Computed values

methyl-terminated OSG (SiCOH) with Me/Si = 1.0 (Si22C22O33H66 cell), one NH3 molecule
functional: transition-state theory on PBE0-D3(BJ) on r2SCAN+rVV10 geometries
remark: not checked against measurements; the glass is a bond-switching model; uncertain by an order of magnitude or more; a real film may be far more permeable; in some cells what the saddle joins is unconfirmed, or the barrier is only a lower bound for its path, or a lower path may be missing, or one of the path's saddles is unconfirmed, so the barrier may be too low, or the top is approximate, as no saddle converged, or the gas only turns or shifts at the saddle
log10 of the permeability in mol/(m s Pa) (dilute gas, 25 °C, median over 5 cells): -16.2
log10 of the permeability in mol/(m s Pa) (dilute gas, 200 °C, median over 5 cells): -15.5
log10 of the permeability in mol/(m s Pa) (dilute gas, 400 °C, median over 5 cells): -15.2

borosilicate glass with four B to 15 Si (modelled as Si30B8O72), one Ar atom, at one cell's bottleneck, in a ring of 7 Si, 3 B and 10 O atoms, centred 2.34 Å from the nearest atom of the undisturbed glass, closest contact Ar to B 2.71 Å
functional: transition-state theory on r2SCAN+rVV10
remark: not checked against measurements; the glass is a bond-switching model; may hold only below about 10^5 Pa; uncertain by an order of magnitude or more; a real film may be far more permeable
log10 of the permeability in mol/(m s Pa) (that cell's, dilute gas, 25 °C): -21.0

a-BN (sp²), one He atom, at the bottleneck of one simulation cell, within a ring of 7 B and 7 N, centered 2.01 Å from the nearest atom of the unperturbed glass, shortest contact He···N 2.16 Å
functional: transition-state theory on r2SCAN+rVV10
remark: not checked against measurements; the glass is a bond-switching model; uncertain by an order of magnitude or more; a real film may be far more permeable
log10 of the permeability in mol/(m s Pa) (that cell's, dilute gas, 25 °C): -32.0
log10 of the permeability in mol/(m s Pa) (that cell's, dilute gas, 200 °C): -25.1
log10 of the permeability in mol/(m s Pa) (that cell's, dilute gas, 400 °C): -21.7

a-SiO2 with OH:Si = 1:6 (Si36O75H6 cell), one H2O molecule, at the bottleneck of one simulation cell, within a ring of 7 Si and 7 O, centered 1.8 Å from the nearest atom of the unperturbed glass, shortest contact H···O 1.76 Å
functional: transition-state theory on r2SCAN+rVV10
remark: not checked against measurements; the glass is a bond-switching model; a lower path may be missing; uncertain by an order of magnitude or more; a real film may be far more permeable
log10 of the permeability in mol/(m s Pa) (that cell's, dilute gas, 200 °C): -22.3
log10 of the permeability in mol/(m s Pa) (that cell's, dilute gas, 400 °C): -20.3

organosilicate glass (SiCOH) with CH2 as a quarter of its bridges (modelled as Si32C16O48H32), one He atom, at one cell's bottleneck, centred 1.88 Å from the nearest atom of the undisturbed glass, closest contact He to H 2.03 Å
functional: transition-state theory on r2SCAN+rVV10
remark: not checked against measurements; the glass is a bond-switching model; uncertain by an order of magnitude or more; a real film may be far more permeable
log10 of the permeability in mol/(m s Pa) (that cell's, dilute gas, 25 °C): -14.3
log10 of the permeability in mol/(m s Pa) (that cell's, dilute gas, 200 °C): -13.7
log10 of the permeability in mol/(m s Pa) (that cell's, dilute gas, 400 °C): -13.4

Si4O5N2 in the amorphous state, one H2O molecule, in the ring of 8 Si, 4 N and 4 O forming one cell's limiting constriction, whose centre lies 1.59 Å from the nearest atom of the undistorted network, shortest contact 1.38 Å for H···O
functional: transition-state theory on r2SCAN+rVV10
remark: not checked against measurements; a learned potential made the glass; for the intact gas, which may also react with the glass; uncertain by an order of magnitude or more; a real film may be far more permeable
log10 of the permeability in mol/(m s Pa) (that cell's, dilute gas, 200 °C): -27.0
log10 of the permeability in mol/(m s Pa) (that cell's, dilute gas, 400 °C): -23.9
log10 of the permeability in mol/(m s Pa) (that cell's, dilute gas, 900 °C): -20.7

porous organosilica glass (SiCOH) with Me/Si = 2/3 (simulation cell: Si27C18O45H54), one HF molecule, bottleneck geometry for a single cell: centre to nearest atom of the empty glass 2.18 Å, shortest guest–glass separation H···H 2.25 Å
functional: transition-state theory on r2SCAN+rVV10
remark: not checked against measurements; the glass is a bond-switching model; a lower path may be missing; uncertain by an order of magnitude or more; a real film may be far more permeable
log10 of the permeability in mol/(m s Pa) (that cell's, dilute gas, 200 °C): -11.5
log10 of the permeability in mol/(m s Pa) (that cell's, dilute gas, 400 °C): -12.1

7 at.% F-doped silica glass (SiOF) modeled as Si36F8O68, one Cl2 molecule
functional: transition-state theory on rev-vdW-DF2 on r2SCAN+rVV10 geometries
remark: not checked against measurements; the glass is a bond-switching model; uncertain by an order of magnitude or more; a real film may be far more permeable
log10 of the permeability in mol/(m s Pa) (dilute gas, 200 °C, median over 5 cells): -28.0
log10 of the permeability in mol/(m s Pa) (dilute gas, 400 °C, median over 5 cells): -24.4
log10 of the permeability in mol/(m s Pa) (dilute gas, 900 °C, median over 5 cells): -20.7

TiO2 in the amorphous state, one H2O molecule, at the bottleneck of one simulation cell, within a ring of 5 Ti and 5 O, centered 1.6 Å from the nearest atom of the unperturbed glass, shortest contact H···O 1.48 Å
functional: transition-state theory on r2SCAN+rVV10
remark: not checked against measurements; a learned potential made the glass; bonds of the glass change; for the intact gas, which may also react with the glass; a lower path may be missing; uncertain by an order of magnitude or more; a real film may be far more permeable
log10 of the permeability in mol/(m s Pa) (that cell's, dilute gas, 200 °C): -33.4
log10 of the permeability in mol/(m s Pa) (that cell's, dilute gas, 400 °C): -28.3

low-density amorphous SiO2, one H2 molecule
functional: transition-state theory on r2SCAN on r2SCAN+rVV10 geometries
remark: not checked against measurements; the glass is a bond-switching model; may be far too high, as there is hardly a barrier; uncertain by an order of magnitude or more; a real film may be far more permeable; in some cells the top is approximate, as no saddle converged, or one of the path's saddles is unconfirmed, so the barrier may be too low
log10 of the permeability in mol/(m s Pa) (dilute gas, 25 °C, median over 5 cells): -13.3
log10 of the permeability in mol/(m s Pa) (dilute gas, 200 °C, median over 5 cells): -12.8
log10 of the permeability in mol/(m s Pa) (dilute gas, 400 °C, median over 5 cells): -12.5
log10 of the permeability in mol/(m s Pa) (dilute gas, 900 °C, median over 5 cells): -12.1

hydrogen-free a-SiOC containing 9 at.% carbon (Si42C10O64 cell), one CO2 molecule
functional: transition-state theory on r2SCAN+rVV10
remark: not checked against measurements; the glass is a bond-switching model; for the intact gas, which may also react with the glass; uncertain by an order of magnitude or more; a real film may be far more permeable; in some cells one of the path's saddles is unconfirmed, so the barrier may be too low
log10 of the permeability in mol/(m s Pa) (dilute gas, 200 °C, median over 5 cells): -19.8
log10 of the permeability in mol/(m s Pa) (dilute gas, 400 °C, median over 5 cells): -18.4
log10 of the permeability in mol/(m s Pa) (dilute gas, 900 °C, median over 5 cells): -17.0

amorphous HfO2, one Ar atom
functional: transition-state theory on rev-vdW-DF2 on r2SCAN+rVV10 geometries
remark: not checked against measurements; a learned potential made the glass; uncertain by an order of magnitude or more; a real film may be far more permeable; in some cells a lower path may be missing
log10 of the permeability in mol/(m s Pa) (dilute gas, 25 °C, median over 5 cells): -104.1
log10 of the permeability in mol/(m s Pa) (dilute gas, 200 °C, median over 5 cells): -71.0
log10 of the permeability in mol/(m s Pa) (dilute gas, 400 °C, median over 5 cells): -54.2

B- and P-doped silica glass with B:P:Si = 3:2:14 (simulated as Si28B6P4O75), one N2 molecule
functional: transition-state theory on r2SCAN on r2SCAN+rVV10 geometries
remark: not checked against measurements; the glass is a bond-switching model; uncertain by an order of magnitude or more; a real film may be far more permeable
log10 of the permeability in mol/(m s Pa) (dilute gas, 25 °C, median over 5 cells): -36.0
log10 of the permeability in mol/(m s Pa) (dilute gas, 200 °C, median over 5 cells): -28.2
log10 of the permeability in mol/(m s Pa) (dilute gas, 400 °C, median over 5 cells): -24.2
log10 of the permeability in mol/(m s Pa) (dilute gas, 900 °C, median over 5 cells): -20.0

Si3N4 in the amorphous state, one H2 molecule, at the bottleneck of one simulation cell, centered 1.76 Å from the nearest atom of the unperturbed glass, shortest guest–host contact H···N 1.89 Å
functional: transition-state theory on r2SCAN+rVV10
remark: not checked against measurements; a learned potential made the glass; for the intact gas, which may also react with the glass; the gas reacts beyond the saddle; uncertain by an order of magnitude or more; a real film may be far more permeable
log10 of the permeability in mol/(m s Pa) (that cell's, dilute gas, 25 °C): -63.1
log10 of the permeability in mol/(m s Pa) (that cell's, dilute gas, 200 °C): -44.7
log10 of the permeability in mol/(m s Pa) (that cell's, dilute gas, 400 °C): -35.5
log10 of the permeability in mol/(m s Pa) (that cell's, dilute gas, 900 °C): -26.1

PSG with a 1:8 P:Si atomic ratio (modeled as Si32P4O74), one NO molecule, in the ring of 9 Si, 1 P and 10 O forming one cell's limiting constriction, whose centre lies 2.04 Å from the nearest atom of the undistorted network, shortest contact 2.55 Å for N···O
functional: transition-state theory on r2SCAN+rVV10
remark: not checked against measurements; the glass is a bond-switching model; the search can miss sites where the gas takes an electron or reacts; uncertain by an order of magnitude or more; a real film may be far more permeable
log10 of the permeability in mol/(m s Pa) (that cell's, dilute gas, 25 °C): -25.1
log10 of the permeability in mol/(m s Pa) (that cell's, dilute gas, 200 °C): -21.6
log10 of the permeability in mol/(m s Pa) (that cell's, dilute gas, 400 °C): -19.8
log10 of the permeability in mol/(m s Pa) (that cell's, dilute gas, 900 °C): -17.8

amorphous hydrogenated carbon (a-C:H) containing 36 at.% hydrogen (C96H54 model), one HCl molecule
functional: transition-state theory on r2SCAN on r2SCAN+rVV10 geometries
remark: not checked against measurements; the glass is a bond-switching model; may hold only below about 10^4 Pa; for the intact gas, which may also react with the glass; uncertain by an order of magnitude or more; a real film may be far more permeable; in some cells a lower path may be missing
log10 of the permeability in mol/(m s Pa) (dilute gas, 25 °C, median over 5 cells): -58.9

a-SiOCN containing 11 at.% H (Si40O40N18C10H14 cell), one H2 molecule, in the ring of 7 Si, 2 N and 5 O forming one cell's limiting constriction, whose centre lies 1.76 Å from the nearest atom of the undistorted network, shortest contact 2.10 Å for H···O
functional: transition-state theory on r2SCAN+rVV10
remark: not checked against measurements; the glass is a bond-switching model; uncertain by an order of magnitude or more; a real film may be far more permeable
log10 of the permeability in mol/(m s Pa) (that cell's, dilute gas, 25 °C): -31.0
log10 of the permeability in mol/(m s Pa) (that cell's, dilute gas, 200 °C): -24.4
log10 of the permeability in mol/(m s Pa) (that cell's, dilute gas, 400 °C): -21.0

HfSiO4 in the amorphous state, one Kr atom
functional: transition-state theory on r2SCAN on r2SCAN+rVV10 geometries
remark: not checked against measurements; a learned potential made the glass; uncertain by an order of magnitude or more; a real film may be far more permeable; in some cells the top is approximate, as no saddle converged
log10 of the permeability in mol/(m s Pa) (dilute gas, 25 °C, median over 5 cells): -66.0
log10 of the permeability in mol/(m s Pa) (dilute gas, 200 °C, median over 5 cells): -46.9
log10 of the permeability in mol/(m s Pa) (dilute gas, 400 °C, median over 5 cells): -37.2
log10 of the permeability in mol/(m s Pa) (dilute gas, 900 °C, median over 5 cells): -27.4

a-SiBCN containing 8 at.% H (Si28B24N54C8H10 cell), one H2 molecule
functional: transition-state theory on PBE0-D3(BJ) on r2SCAN+rVV10 geometries
remark: not checked against measurements; the glass is a bond-switching model; for the intact gas, which may also react with the glass; uncertain by an order of magnitude or more; a real film may be far more permeable
log10 of the permeability in mol/(m s Pa) (dilute gas, 25 °C, median over 5 cells): -19.3
log10 of the permeability in mol/(m s Pa) (dilute gas, 200 °C, median over 5 cells): -17.0
log10 of the permeability in mol/(m s Pa) (dilute gas, 400 °C, median over 5 cells): -15.8

Ta2O5 in the amorphous state, one H2O molecule
functional: transition-state theory on PBE0-D3(BJ) on r2SCAN+rVV10 geometries
remark: not checked against measurements; a learned potential made the glass; may hold only below about 10^-4 Pa; for the intact gas, which may also react with the glass; uncertain by an order of magnitude or more; a real film may be far more permeable; in some cells a lower path may be missing, or the top is approximate, as no saddle converged, or the gas reacts beyond the saddle, or one of the path's saddles is unconfirmed, so the barrier may be too low
log10 of the permeability in mol/(m s Pa) (dilute gas, 25 °C, median over 5 cells): -33.4

Nb2O5 in the amorphous state, one He atom
functional: transition-state theory on r2SCAN+rVV10
remark: not checked against measurements; a learned potential made the glass; uncertain by an order of magnitude or more; a real film may be far more permeable
log10 of the permeability in mol/(m s Pa) (dilute gas, 25 °C, median over 5 cells): -22.6
log10 of the permeability in mol/(m s Pa) (dilute gas, 200 °C, median over 5 cells): -19.0
log10 of the permeability in mol/(m s Pa) (dilute gas, 400 °C, median over 5 cells): -17.3

Al2O3 in the amorphous state, one Ne atom
functional: transition-state theory on PBE0-D3(BJ) on r2SCAN+rVV10 geometries
remark: not checked against measurements; a learned potential made the glass; uncertain by an order of magnitude or more; a real film may be far more permeable
log10 of the permeability in mol/(m s Pa) (dilute gas, 25 °C, median over 5 cells): -64.4
log10 of the permeability in mol/(m s Pa) (dilute gas, 200 °C, median over 5 cells): -45.7
log10 of the permeability in mol/(m s Pa) (dilute gas, 400 °C, median over 5 cells): -36.3

low-k organosilicate glass (SiCOH) with a 1:3 CH3:Si ratio (Si30C10O55H30 supercell), one CO2 molecule, at the bottleneck of one simulation cell, centered 2.33 Å from the nearest atom of the unperturbed glass, shortest guest–host contact O···H 2.23 Å
functional: transition-state theory on r2SCAN+rVV10
remark: not checked against measurements; the glass is a bond-switching model; uncertain by an order of magnitude or more; a real film may be far more permeable
log10 of the permeability in mol/(m s Pa) (that cell's, dilute gas, 200 °C): -13.9
log10 of the permeability in mol/(m s Pa) (that cell's, dilute gas, 400 °C): -14.0

hydrogenated amorphous SiCN with 39 atomic percent hydrogen (simulated as Si36N22C28H54), one HCl molecule
functional: transition-state theory on PBE0-D3(BJ) on r2SCAN+rVV10 geometries
remark: not checked against measurements; the glass is a bond-switching model; for the intact gas, which may also react with the glass; uncertain by an order of magnitude or more; a real film may be far more permeable; in some cells what the saddle joins is unconfirmed, or the top is approximate, as no saddle converged, or the gas reacts beyond the saddle, or one of the path's saddles is unconfirmed, so the barrier may be too low
log10 of the permeability in mol/(m s Pa) (dilute gas, 200 °C, median over 5 cells): -21.9
log10 of the permeability in mol/(m s Pa) (dilute gas, 400 °C, median over 5 cells): -19.8

hydrogenated amorphous SiCN with 21 atomic percent hydrogen (simulated as Si46N32C26H28), one CH4 molecule
functional: transition-state theory on r2SCAN+rVV10
remark: not checked against measurements; the glass is a bond-switching model; for the intact gas, which may also react with the glass; uncertain by an order of magnitude or more; a real film may be far more permeable
log10 of the permeability in mol/(m s Pa) (dilute gas, 25 °C, median over 5 cells): -67.1
log10 of the permeability in mol/(m s Pa) (dilute gas, 200 °C, median over 5 cells): -48.1
log10 of the permeability in mol/(m s Pa) (dilute gas, 400 °C, median over 5 cells): -38.5

GeS2 in the amorphous state, one Ar atom
functional: transition-state theory on PBE0-D3(BJ) on r2SCAN+rVV10 geometries
remark: not checked against measurements; a learned potential made the glass; uncertain by an order of magnitude or more; a real film may be far more permeable; in some cells the top is approximate, as no saddle converged, or what the saddle joins is unconfirmed, or the barrier is only a lower bound for its path
log10 of the permeability in mol/(m s Pa) (dilute gas, 25 °C, median over 5 cells): -22.3
log10 of the permeability in mol/(m s Pa) (dilute gas, 200 °C, median over 5 cells): -19.2
log10 of the permeability in mol/(m s Pa) (dilute gas, 400 °C, median over 5 cells): -17.6